According to r²SCAN+rVV10, HBr adsorbed on bare TiN(100) (coverage 0.86 per nm², intact) (remark: the program warned about an electronic state; at best metastable, as a reacted form is lower in r2SCAN+rVV10) has an adsorbate charge state from Bader charge analysis (net charge, electron gain negative) of -0.05 e and a ΔΦ of -0.22 eV. According to LAK on r²SCAN geometries, a Zn atom (bonded to 4 O at 1.89 to 2.00 Å) in amorphous phase of In-Ga-Zn-O with 5:1:3 cation stoichiometry (quenched structure 1, no defects) (remark: such values missed their lab check; a learned potential made the glass) has a QCC C_Q for Zn-67 of 21.6 MHz.